Computed values

According to DFT-r2SCAN, ZnGa2SiAs4 (I-42m) has an incompressibility of 75 GPa.

According to DFT-HSE06, Cm6ZrO12 (R-3) has a calculated band gap in one spin channel of 5.59 eV.